rutile tin dioxide by rev-vdW-DF2 => energy of formation -1.78 eV/atom; vs measured: formation enthalpy = -580.7 kJ/mol (tetragonal, 298 K)